DFT results

compound	space group	theory	Weiss temperature [K]
triclinic V6Fe4Cu3O24	P-1, triclinic	r²SCAN+U	-47